DFT results

Calculations on LuFe4B in P6/mmm with r²SCAN yield a colour CIELAB (L*) of 80, a colour CIELAB (a*) of 1, a colour CIELAB (b*) of 4 and a colour CIELAB (C*) of 4. With r²SCAN, we obtain for LaAgC in #12 a colour CIELAB (L*) of 74, a colour CIELAB (a*) of -2, a colour CIELAB (b*) of 11 and a colour CIELAB (C*) of 11. With r²SCAN, we obtain for ZrAgIn in #187 a colour CIELAB (L*) of 76, a colour CIELAB (a*) of 2, a colour CIELAB (b*) of 6 and a colour CIELAB (C*) of 7. With r²SCAN+rVV10, we obtain for Ge₅AsTe₄ in #139 a colour CIELAB (L*) of 91, a colour CIELAB (a*) of 2, a colour CIELAB (b*) of -1 and a colour CIELAB (C*) of 2. With r²SCAN, we obtain for ZrNiH in #63 a colour CIELAB (L*) of 80, a colour CIELAB (a*) of -3, a colour CIELAB (b*) of 5 and a colour CIELAB (C*) of 6. With r²SCAN, we obtain for Y₂Ir₃PtGe₄ in #115 a colour CIELAB (L*) of 74, a colour CIELAB (a*) of 4, a colour CIELAB (b*) of 7 and a colour CIELAB (C*) of 8. Calculations on SrNi₂Al₉ in #141 with r²SCAN yield a colour CIELAB (L*) of 85, a colour CIELAB (a*) of 0.00, a colour CIELAB (b*) of 4 and a colour CIELAB (C*) of 4. Calculations on Ti2CrIr2PdAl2 in P-4m2 with r²SCAN yield a colour CIELAB (L*) of 75, a colour CIELAB (a*) of -1, a colour CIELAB (b*) of 3 and a colour CIELAB (C*) of 3.